Calculated properties

With SevenNet-l3i5 (machine-learned potential), we obtain for the (110) surface of Co2PdAl3 [P4/mmm] (7.9 Å film) a surface energy of 1.55 J/m^2.
Calculations on In2Ga6As2Bi3Sb3 [C2] with r²SCAN yield a formation energy per atom of -0.16 eV/atom.